Simulation summary

DFT-HSE06 run on epsilon1-Cu3Ge (space group Pmmn), (001) surface, 13.5 Å film (remark: doubtful: it includes the strain energy of another functional's geometry) finished: E_surf = 0.99 J/m2
MACE-MPA-0 (machine-learned potential) run on trigonal SrYZn2Ga2 (space group P-3m1, no. 164), (11-20) slab, thickness t = 6.7 Å finished: E_surf = 0.99 J/m2
DFT-HSE06 run on HfNi2B2 (space group I4/mmm), (100) surface, 6.8 Å film (remark: doubtful: it includes the strain energy of another functional's geometry) finished: E_surf = 3.29 J/m2
r2SCAN+D4 run on CdZn2O3 (space group I-4m2), (100) surface, 9.9 Å film finished: E_surf = 1.18 J/m2
SevenNet-0 (machine-learned potential) run on rhombohedral VMoMnFeAl (space group R3m, no. 160), (11-20) slab, thickness t = 6.1 Å finished: E_surf = 2.32 J/m2
DFT-r2SCAN run on orthorhombic Hg3STe2 (space group Imm2, no. 44), (010) slab, thickness t = 6.7 Å finished: E_surf = 0.17 J/m2
DFT (LDA) run on CrIr2Rh (space group I4/mmm), (100) surface, 5.7 Å film (remark: doubtful: it includes the strain energy of another functional's geometry) finished: E_surf = 3.76 J/m2
DFT-r2SCAN run on tetragonal FrK2CrO4 (space group I-42m, no. 121), (100) slab, thickness t = 9.6 Å finished: E_surf = 0.39 J/m2
DFT-PBEsol run on orthorhombic ScTiN (space group Pnma, no. 62), (100) slab, thickness t = 10.6 Å (remark: doubtful: the cells may differ in a second way, such as a distortion that only some of them made, so their differences needn't come from the stated change) finished: E_surf = 1.90 J/m2
DFT-HSE06 run on MnCuGa (space group P-6m2), (11-20) surface, 6.1 Å film (remark: doubtful: it includes the strain energy of another functional's geometry) finished: E_surf = 1.13 J/m2
SevenNet-0 (machine-learned potential) run on ErTl (space group Pm-3m), (110) surface, 5.3 Å film finished: E_surf = 0.63 J/m2
r2SCAN+D3(BJ) run on Ta4CN (space group C2/m), (010) surface, 6.2 Å film finished: E_surf = 3.84 J/m2
HSEsol+SOC run on tetragonal ordered Ta0.5Nb0.5W (space group P4/mmm, no. 123), (110) slab, thickness t = 4.5 Å (remark: doubtful: it includes the strain energy of another functional's geometry) finished: E_surf = 3.36 J/m2
DFT-r2SCAN run on Ti2Ag5 (space group I4/mmm), (110) surface, 6.1 Å film finished: E_surf = 1.46 J/m2
GAM run on monoclinic Yb2OS2 (space group P2_1/c, no. 14), (010) slab, thickness t = 10.0 Å (remark: doubtful: it includes the strain energy of another functional's geometry) finished: E_surf = 1.00 J/m2
SevenNet-l3i5 (machine-learned potential) run on rhombohedral InAlO3 (space group R3c, no. 161), (11-20) slab, thickness t = 7.7 Å finished: E_surf = 1.17 J/m2
DFT-PBEsol run on ZrPt7Ge2 (space group I4/mmm), (100) surface, 4.0 Å film finished: E_surf = 2.00 J/m2
vdW-DF2 run on La2AsTe (space group P4/mmm), (110) surface, 15.6 Å film (remark: doubtful: it includes the strain energy of another functional's geometry) finished: E_surf = 0.45 J/m2
PET-OMat-S (machine-learned potential) run on cubic TiRhCoZn (space group F-43m, no. 216), (110) slab, thickness t = 6.2 Å finished: E_surf = 1.95 J/m2
vdW-DF2 run on rhombohedral Ag6Cu (space group R-3, no. 148), (10-11) slab, thickness t = 14.2 Å (remark: doubtful: it includes the strain energy of another functional's geometry) finished: E_surf = 0.76 J/m2
DFT-PBEsol run on orthorhombic Ni4InSb (space group Cmcm, no. 63), (010) slab, thickness t = 8.7 Å finished: E_surf = 1.46 J/m2
DFT-PBEsol run on orthorhombic LaO2 (space group Amm2, no. 38), (010) slab, thickness t = 7.4 Å finished: E_surf = 1.15 J/m2
PET-OMAD-S (machine-learned potential) run on monoclinic Pt2AuAg8 (space group C2/m, no. 12), (001) slab, thickness t = 12.2 Å finished: E_surf = 1.57 J/m2
WC run on monoclinic Ag2SiTe3 (space group P2_1/c, no. 14), (010) slab, thickness t = 3.6 Å (remark: doubtful: it includes the strain energy of another functional's geometry) finished: E_surf = 0.29 J/m2
DFT-PBEsol run on Ta8V (space group I4/mmm), (100) surface, 9.7 Å film finished: E_surf = 2.66 J/m2
DFT-r2SCAN run on IrCu (space group P4/nmm), (001) surface, 14.0 Å film finished: E_surf = 3.62 J/m2
MACE-MPA-0 (machine-learned potential) run on monoclinic In2GaAlSe6 (space group C2/c, no. 15), (001) slab, thickness t = 5.3 Å finished: E_surf = 0.12 J/m2
r2SCAN+rVV10 run on tetragonal SFRO (space group I4/m, no. 87), (100) slab, thickness t = 11.0 Å (remark: doubtful: it includes the strain energy of another functional's geometry) finished: E_surf = 1.47 J/m2
BEEF-vdW run on Y4CoAg (space group C2/c), (100) surface, 12.2 Å film (remark: doubtful: it includes the strain energy of another functional's geometry) finished: E_surf = 1.14 J/m2
DFT-HSE06 run on Pd2AsTe (space group P21/c), (010) surface, 9.7 Å film (remark: doubtful: it includes the strain energy of another functional's geometry) finished: E_surf = 0.71 J/m2
GAM run on Mg2ZnN2 (space group I4/mmm), (100) surface, 4.7 Å film finished: E_surf = 1.42 J/m2
DFT-PBEsol run on theta-alumina, (001) slab, thickness t = 10.9 Å finished: E_surf = 1.67 J/m2; vs lab value: Al2O3 (phase not stated): mean surface energy = 0.905 J/m² (polycrystal)